Calculated properties

r²SCAN run on hexagonal Ta₄RuN₅ in P6̄m2, no. 187 finished: density = 13.76 g/cm³, mean distance to the nearest neighbour = 2.182 Å, lattice constant a = 2.946 Å, lattice constant c = 14.37 Å, mean distance from the Ru site to its 6 nearest neighbours = 2.336 Å
PET-OMAD-S (machine-learned potential) run on monoclinic InGa₄ScN₆ in Cm, no. 8 finished: lowest optical phonon at the zone centre (negative if imaginary) = 94.96 cm⁻¹